Computed values

Within SevenNet-0 (machine-learned potential), a neutral V_{Pd} center (site 2 of 5) in tetragonal MnPd14W [P4/mmm, No. 123] (32-atom supercell, referenced to the pure elements) is found to have a formation energy of 1.08 eV. Within HSE, a neutral V_{In} center in trigonal InLaRh [P31m, No. 157] (27-atom supercell, referenced to the pure elements) (remark: doubtful: it includes the strain energy of another functional's geometry) is found to have a formation energy of 1.95 eV. Within SevenNet-0 (machine-learned potential), a neutral V_{Ge} center (site 2 of 3) in tetragonal Ca2Ge4NiPt3 [P-4m2, No. 115] (30-atom supercell, referenced to the pure elements) is found to have a formation energy of 0.75 eV. monoclinic BiSe4Te [P2/m, No. 10] was studied in rVV10, where its bulk modulus B equals 37 GPa. Within r²SCAN, rhombohedral Cd3Mg2STe4 (11-20) [R3m, No. 160] (6.7 Å thick) is found to have an electron affinity of 3.39 eV. Within r²SCAN+rVV10, tetragonal Ba2N2Ni [I4/mmm, No. 139] is found to have a largest on-site spin moment of 1.078 Bohr magnetons. Within HSE, a Sb_{Sn} center in fluorite-type PtSn2 (1 of 16 replaced) is found to have a density of states N(E) averaged over approximately EF ± 0.4 eV of 0.313 states/eV per atom. A neutral Co vacancy in YCo2P2 [P-3m1] (30-atom cell) was studied in HSE, where its density of states N(E) averaged over approximately EF ± 0.4 eV equals 0.456 states/eV per atom. cubic LiNbOsSn (110) [F-43m, No. 216] (13.4 Å thick) was studied in HISS (remark: doubtful), where its E_vac − EF equals 3.93 eV. A Cd_{Li} center in tetragonal Ag3Br4Li [I-42m, No. 121] (1 of 4 replaced) was studied in HSE (remark: doubtful: it includes the strain energy of another functional's geometry), where its substitutional energy equals 3.09 eV. rhombohedral Co2CuSc4 [R-3m, No. 166] was studied in MACE-MPA-0 (machine-learned potential), where its average volume per atom equals 17.6 Å3/atom. Within r²SCAN+rVV10+SOC, orthorhombic NNb3Si [Cmcm, No. 63] is found to have a density of states N(E) averaged over approximately EF ± 0.2 eV of 0.392 states/eV per atom. Within GGA-PBEsol, a Mn_{Mo} center in tetragonal Mo2Ta3 [I4/mmm, No. 139] (1 of 10 replaced) is found to have a substitutional energy of 0.03 eV. Within r²SCAN+rVV10, tetragonal Mn2TaTi3 (101) [P4/mmm, No. 123] (11.3 Å thick) is found to have an E_vac − EF of 3.79 eV. A neutral Al_{Ga} center in orthorhombic AlBGaN3 [Cmc2_1, No. 36] (24-atom supercell, referenced to the pure elements) was studied in PET-OMat-S (machine-learned potential), where its formation energy equals -1.95 eV. Within GGA-PBEsol, a neutral V_{Al} center (next to 6 Al, 2 Cu and 4 Ta) in tetragonal Al5CuTa2 [P4/mmm, No. 123] (32-site supercell) is found to have a density of states N(E) averaged over approximately EF ± 0.4 eV of 0.526 states/eV per atom.